Computed values

amorphous Al2O3 with 7.2 OH per nm², reaction MoCl5 → MoCl4* + Cl* at a full inhibitor layer of CF3C2H4SH (bound by CF3C2H4SH + OH* → C3H4SF3* + H2O; 2.7 per nm²), less one molecule per cell,, 1.11 nm² cell, gas at 10 Pa | transition-state theory on optB88-vdW//r2SCAN+rVV10 (remark: not checked against measurements; from a constrained structure, not a true saddle; one patch of a glass that a learned potential made; the slab has a lower form; with estimated vibrations) | common logarithm of the forward reaction rate coefficient (per second, from the adsorbed state) at 400 °C: 2.0
amorphous SiO2 with 4.1 OH per 100 Å² of surface, reaction MoF6 → MoF5* + F* at a full inhibitor layer of butylphosphonic acid (bound by BuPO3H2 + OH* → PC4H10O3* + H2O; 3.4 per nm²), 1.45 nm² cell, gas at 10 Pa | transition-state theory on optB88-vdW//r2SCAN+rVV10 (remark: not checked against measurements; an unconfirmed saddle; one patch of a glass that a learned potential made; the slab has a lower form; with estimated vibrations) | common logarithm of the forward reaction rate coefficient (per second, from the adsorbed state) at 400 °C: -0.4
pristine Cu(111), reaction [C8H17S]* + HfCp(NMe2)3 → NMe2* + [C8H17S]Hf(C5H5)(NMe2)2 (HfCp(NMe2)3 = (cyclopentadienyl)tris(dimethylamido)hafnium) at a full inhibitor layer of 1-octanethiol (bound by OctSH → C8H17S* + ½ H2; 6.1 per nm²), less one molecule per cell,, 1.48 nm² cell, gas at 10 Pa | transition-state theory on optB88-vdW//r2SCAN+rVV10 (remark: not checked against measurements; a lower path may exist; from a constrained structure, not a true saddle; with estimated vibrations) | common logarithm of the forward reaction rate coefficient (per second, from the adsorbed state) at 250 °C: -49.5
amorphous Ta2O5 with 4.7 OH per 100 Å² of surface, reaction O-[C5H13O2Si]* + HfCl4 → O-HfCl3* + [C5H13O2Si]Cl at a full inhibitor layer of trimethoxy(propyl)silane (bound by Si(nPr)(OMe)3 + H* → SiC5H13O2* + CH4O; 1.6 per nm²), less one molecule per cell,, 1.27 nm² cell, gas at 10 Pa | transition-state theory on HSE06-D3(BJ)//r2SCAN+rVV10 (remark: not checked against measurements; one patch of a glass that a learned potential made; the slab has a lower form; with estimated vibrations) | common logarithm of the forward reaction rate coefficient (per second, from the adsorbed state) at 250 °C: -11.3
pristine Ru(0001), reaction [C7H5O]* + Hf(NMe2)4 → NMe2* + [C7H5O]Hf(NMe2)3* (Hf(NMe2)4 = tetrakis(dimethylamido)hafnium) at a full inhibitor layer of benzaldehyde (bound by benzaldehyde → C7H5O* + ½ H2; 2.5 per nm²), 1.57 nm² cell, gas at 10 Pa | transition-state theory on optB88-vdW//r2SCAN+rVV10 (remark: not checked against measurements; from a constrained structure, not a true saddle; with estimated vibrations) | common logarithm of the forward reaction rate coefficient (per second, from the adsorbed state) at 250 °C: -13.0
amorphous HfO2 with 6.7 OH per 100 Å² of surface, reaction O-[C6H11]* + MoCl5 → O-MoCl4* + [C6H11]Cl at a full inhibitor layer of 3-hexyne (bound by hexyne + H* → C6H11*; 2.5 per nm²), less one molecule per cell,, 1.19 nm² cell, gas at 10 Pa | transition-state theory on rev-vdW-DF2//r2SCAN+rVV10 (remark: not checked against measurements; one patch of a glass that a learned potential made; with estimated vibrations) | common logarithm of the forward reaction rate coefficient (per second, from the adsorbed state) at 400 °C: 1.5
amorphous Si3N4 with 4.3 NH2 and 4.3 NH per nm², reaction N-H* + MoO2Br2 → N-MoOBr2(OH)*, 1.16 nm² cell, gas at 10 Pa | transition-state theory on optB88-vdW//r2SCAN+rVV10 (remark: r2SCAN+rVV10 missed its lab check on sticking probabilities; a lower path may exist; its edge-sharing tetrahedra may be unusually reactive; one patch of a glass that a learned potential made; the slab has a lower form; with estimated vibrations) | common logarithm of the forward reaction rate coefficient (per second, from the adsorbed state) at 250 °C: 4.6
pristine W(110), reaction BuPO3H2 → C4H10O3P* + H* (by C-H scission; BuPO3H2 = butylphosphonic acid), 1.13 nm² cell, gas at 10 Pa | transition-state theory on optB88-vdW//r2SCAN+rVV10 (remark: r2SCAN+rVV10 missed its lab check on sticking probabilities; with estimated vibrations) | common logarithm of the forward reaction rate coefficient (per second, from the adsorbed state) at 250 °C: 5.2